Simulation summary

## fluorine-functionalized amorphous SiO2 at a coverage of 4.1 F/nm², (1-ethyl-1,4-cyclohexadiene)(ethylbenzene)ruthenium adsorbed, 1.45 nm² supercell
HSE06-D3(BJ)//r2SCAN+rVV10 results
remark: not checked against measurements; crowded by its periodic images; one patch of a glass that a learned potential made; the slab has a lower form
adsorption energy for molecular (undissociated) adsorption, negative if favourable: -0.96 eV

## bare cubic TaN(100), distorted, (cyclopentadienyl)trimethoxohafnium adsorbed, 1.54 nm² supercell
transition-state theory on rev-vdW-DF2//r2SCAN+rVV10 results
remark: not checked against measurements; a structure isn't fully relaxed; its electronic state is in doubt; the ideal slab's distortion is peculiar to this cell
Arrhenius activation energy Ea,des for desorption of the intact molecule, T = 250 °C: 3.81 eV
log10(k_des/s⁻¹) for molecular desorption at 150 °C: -21.8
log10(k_des/s⁻¹) for molecular desorption at 250 °C: -13.1
log10(k_des/s⁻¹) for molecular desorption at 350 °C: -7.3
log10(k_des/s⁻¹) for molecular desorption at 450 °C: -3.0

## bare ruthenium(0001), reaction Ru(tmm)(CO)3 → C7H5O3Ru* + H* (by C-H scission; Ru(tmm)(CO)3 = tricarbonyl(trimethylenemethane)ruthenium) at a full inhibitor layer of FC6H4NH2 (bound by FC6H4NH2 → C6H5NF* + ½ H2; 2.5 per nm²), 1.57 nm² supercell
rev-vdW-DF2//r2SCAN+rVV10 results
remark: not checked against measurements; the top may be a constrained point on the way into the layer
transition-state level, with the zero of energy at the separated reactants: 0.99 eV
increase in TS energy caused by the inhibitor, relative to the uninhibited surface, each at its best site: 4.02 eV

## bare copper(111), reaction [C3H7O]* + Hf(NMe2)4 → NMe2* + [C3H7O]Hf(NMe2)3 (Hf(NMe2)4 = tetrakis(dimethylamido)hafnium) at a full inhibitor layer of isopropanol (bound by iPrOH → C3H7O* + ½ H2; 3.4 per nm²), surface cell area 1.48 nm², p = 10 Pa
transition-state theory on r2SCAN+rVV10 results
remark: not checked against measurements; from a constrained structure, not a true saddle; with estimated vibrations
Arrhenius activation energy of the surface reaction starting from the adsorbed state at 250 °C: 0.83 eV
log10 of the prefactor of the reaction from the adsorbed state in s⁻¹ at 250 °C: 9.9
log10(k/s⁻¹) from the adsorbed state at 250 °C: 1.9
log10 of the reverse rate constant in s⁻¹ at 250 °C: 3.7
log10 of the reaction probability at 250 °C: -12.1

## amorphous Ta2O5 surface with an OH density of 4.7 nm⁻² and chemisorbed O-Ru(EtCp)* formed when Ru(EtCp)(NC4H4) reacts at O-H* and releases pyrrole, reaction Ru(EtCp)* + H2 → RuH(EtCp)* + H* (with that H on an atom that held the fragment), surface cell area 1.27 nm², p = 10 Pa
transition-state theory on optB88-vdW//r2SCAN+rVV10 results
remark: not checked against measurements; one patch of a glass that a learned potential made; the slab has a lower form; with estimated vibrations
log10(k/s⁻¹) from the adsorbed state at 250 °C: 0.5

## amorphous Al2O3 surface bearing 7.2 OH groups per nm², reaction C6H12BO3* + H* → C6H13BO3 at a full inhibitor layer of pinacolborane (bound by HBpin + H* → BC6H12O2* + H2; 2.7 per nm²), 1.11 nm² supercell
transition-state theory on ωB97M-V//r2SCAN+rVV10 results
remark: r2SCAN+rVV10 missed its lab check on layers' densities and losses; one patch of a glass that a learned potential made; the slab has a lower form
log₁₀ of the net reaction rate per surface site (s⁻¹) at 150 °C, side reactions ignored: 1.0
log₁₀ of the net reaction rate per surface site (s⁻¹) at 250 °C, side reactions ignored: 4.4
log₁₀ of the net reaction rate per surface site (s⁻¹) at 350 °C, side reactions ignored: 6.7
log₁₀ of the net reaction rate per surface site (s⁻¹) at 450 °C, side reactions ignored: 8.1

## amorphous HfO2 with 6.7 OH per nm², bis(tert-butylimido)bis(dimethylamido)molybdenum adsorbed, 2.39 nm² cell
optB88-vdW//r2SCAN+rVV10 results
remark: not checked against measurements; one patch of a glass that a learned potential made
adsorption energy for molecular (undissociated) adsorption, negative if favourable: -1.69 eV

## bare tungsten(110), reaction C5H7N2* + H2O → IMe + OH* at a full inhibitor layer of 1,3-dimethylimidazol-2-ylidene (bound by IMe → C5H7N2* + ½ H2; 3.4 per nm²), 1.48 nm² supercell
r2SCAN+rVV10 results
remark: this method missed its lab check on layers' densities and losses; other bonds change too
activation barrier relative to the adsorbed state: 0.61 eV
transition-state level, with the zero of energy at the separated reactants: 0.20 eV
energy of the adsorbed products relative to the separated reactants: -0.61 eV
reaction energy from the separated reactants to the separated products: 1.13 eV
energy required to desorb the gaseous product: 1.74 eV

## bare TiN(100) surface, reaction MoCl5 → MoCl4* + Cl* at a full inhibitor layer of acetone (bound by acetone → C3H5O* + ½ H2; 3.4 per nm²), surface cell area 1.78 nm², p = 10 Pa
transition-state theory on optB88-vdW//r2SCAN+rVV10 results
remark: not checked against measurements; from a constrained structure, not a true saddle; with estimated vibrations
log₁₀ of the net reaction rate per surface site (s⁻¹) at 250 °C, side reactions ignored: 4.1
log₁₀ of the net reaction rate per surface site (s⁻¹) at 400 °C, side reactions ignored: 4.1
log₁₀ of the net reaction rate per surface site (s⁻¹) at 550 °C, side reactions ignored: 3.8

## bare molybdenum(110), reaction C8H18O3P* + H2 → OctPO3H2 + H* at a full inhibitor layer of octylphosphonic acid (bound by OctPO3H2 → PC8H18O3* + ½ H2; 5.9 per nm²), surface cell area 1.54 nm², p = 10 Pa
transition-state theory on optB88-vdW//r2SCAN+rVV10 results
remark: r2SCAN+rVV10 missed its lab check on layers' densities and losses
log10 of the reaction probability at 250 °C: -15.3

## bare cobalt(0001), reaction CoCp2 → C10H9Co* + H* (by C-H scission; CoCp2 = bis(cyclopentadienyl)cobalt) at a full inhibitor layer of aniline (bound by aniline → C6H6N* + ½ H2; 2.0 per nm²), less one molecule per cell,, surface cell area 1.47 nm², p = 10 Pa
transition-state theory on rev-vdW-DF2//r2SCAN+rVV10 results
remark: not checked against measurements; an unconfirmed saddle; with estimated vibrations
Arrhenius activation energy of the surface reaction starting from the adsorbed state at 250 °C: 0.12 eV
log10 of the reaction probability at 250 °C: 0.0

## a-MoO3 surface (4.1 OH nm⁻²) representing the native oxide of molybdenum, tricarbonyl(trimethylenemethane)ruthenium adsorbed on a full inhibitor layer of pyridine (bound by pyridine → C5H4N* + H*; 2.0 per nm²), 1.46 nm² supercell
HSE06-D3(BJ)//r2SCAN+rVV10 results
remark: not checked against measurements; a structure isn't fully relaxed; one patch of a glass that a learned potential made
adsorption energy for molecular (undissociated) adsorption, negative if favourable: -0.95 eV

## Cl/Si0.5Ge0.5(100)-(2×1) (two Cl per dimer, one on each atom), reaction SiH3Cl → SiH3* + Cl* (opening one of the surface's Si-Ge bonds), surface cell area 1.22 nm², p = 10 Pa
transition-state theory on ωB97M-V//r2SCAN+rVV10 results
remark: r2SCAN+rVV10 missed its lab check on sticking probabilities; a lower path may exist; one random arrangement of the alloy; with estimated vibrations
log10(k/s⁻¹) from the adsorbed state at 250 °C: -11.9

## (0001)-oriented wurtzite ZnO with a hydroxyl-terminated surface carrying 5.6 bridged OH groups/nm², reaction O-[C3H9Si]* + HfCl4 → O-HfCl3* + [C3H9Si]Cl at a full inhibitor layer of (dimethylamino)trimethylsilane (bound by SiMe3(NMe2) + H* → SiC3H9* + C2H7N; 2.8 per nm²), less one molecule per cell,, surface cell area 1.44 nm², p = 10 Pa
transition-state theory on rev-vdW-DF2//r2SCAN+rVV10 results
remark: not checked against measurements; an unconfirmed saddle; the polar slab has an unscreened field; with estimated vibrations
log10(k/s⁻¹) from the adsorbed state at 250 °C: -9.7

## amorphous Si3N4, surface groups: 4.3 NH2/nm² + 4.3 NH/nm², bis(ethylcyclopentadienyl)ruthenium adsorbed on a full inhibitor layer of octylphosphonic acid (bound by OctPO3H2 + NH2* → PC8H18O3* + NH3; 4.3 per nm²), less one molecule per cell,, 1.16 nm² supercell
r2SCAN+rVV10 results
remark: not checked against measurements; one patch of a glass that a learned potential made; the reference layer relaxed to a lower form; the slab has a lower form
adsorption energy for molecular (undissociated) adsorption, negative if favourable: -0.60 eV

## Si(100)-(2×1) surface with one NH2 and one H per dimer and all NH2 groups aligned on one side of the row, reaction Ru(tmm)(CO)3 → Ru(tmm)(CO)2* + CO (Ru(tmm)(CO)3 = tricarbonyl(trimethylenemethane)ruthenium) at a full inhibitor layer of butanethiol (bound by BuSH + NH2* → C4H9S* + NH3; 3.4 per nm²), 1.18 nm² supercell
r2SCAN+rVV10 results
remark: not checked against measurements; a higher saddle may lie on the way
transition-state level, with the zero of energy at the separated reactants: 2.00 eV
activation barrier relative to the adsorbed state: 2.47 eV
increase in TS energy caused by the inhibitor, relative to the uninhibited surface, each at its best site: 0.79 eV